lawrencite (FeCl2) (space group R-3m) was studied in HSEsol, where its formation energy equals -1.29 eV/atom. Measurements on it find a formation enthalpy of -341.79 kJ/mol (298.15 K).

tetragonal Gd₂CuO₄ (gadolinium cuprate) (space group I4/mmm, No. 139) was studied in B3LYP, where its formation energy equals -2.87 eV/atom.

Within SCAN, tetragonal CdSe₄SnTl₂ (space group I4̄2m, No. 121) is found to have a formation energy of -0.50 eV/atom.

Within HSE06+D3, NaSmP2S6 (space group P21/c) is found to have a formation energy of -1.11 eV/atom.

Within DFT-PBEsol, cubic mercuric fluoride is found to have a formation energy of -1.41 eV/atom. In experiments on it, the formation enthalpy is -422.6 kJ/mol (cubic, 298 K).

Within r²SCAN0, szomolnokite (FeSO4·H2O) (space group C2/c) is found to have a formation energy of -1.54 eV/atom. In the lab, it shows a formation enthalpy of -1.432 eV/atom (szomolnokite).

orthorhombic AgK₂S₄V (space group Fddd, No. 70) was studied in RPBE, where its formation energy equals -0.95 eV/atom.

orthorhombic chromium monoboride was studied in B3LYP, where its formation energy equals -0.07 eV/atom. Measurements on it find a formation enthalpy of -78.9 kJ/mol, or -0.409 eV/atom (orthorhombic, 298 K).

cubic perovskite potassium magnesium fluoride was studied in revTPSS, where its formation energy equals -3.26 eV/atom.

perovskite neodymium scandate was studied in DFT-PBEsol, where its formation energy equals -3.55 eV/atom.

Within r²SCAN0, CsAg5Te3 (space group P42/mnm) is found to have a formation energy of -0.48 eV/atom.

monoclinic NbF₅ (niobium pentafluoride) (space group C2/m, No. 12) was studied in HSE06+D3, where its formation energy equals -3.15 eV/atom. As measured, it has a formation enthalpy of -1813 kJ/mol, or -3.132 eV/atom (monoclinic, 298 K).

monoclinic BeAl₆O₁₀ (beryllium hexaaluminate) (space group P2₁/c, No. 14) was studied in DFT-PBEsol, where its formation energy equals -3.07 eV/atom. Experimentally, BeAl6O10 (phase not stated) has a formation enthalpy of -3.4248 eV/atom (298 K).

K2NiF4-type Ba₂S₄Zr was studied in RPBE, where its formation energy equals -1.87 eV/atom.

SmNbO4 (space group C2/c) was studied in r²SCAN+D3, where its formation energy equals -3.46 eV/atom.

Within DFT-PBEsol, orthorhombic BaNiF₄ (barium nickel fluoride) (space group Cmc2₁, No. 36) is found to have a formation energy of -2.79 eV/atom.